Crystal & Space group & System & Theory & Result \\
\hline
rhombohedral SrAl2HfO6 & No. 155 & - & r²SCAN & cell volume per atom 10.2 Å³ per atom \\
tetragonal La2Co4InGa3 & No. 115 & +0.5% axial strain in the [001] direction & r²SCAN & average transverse strain -0.186 % \\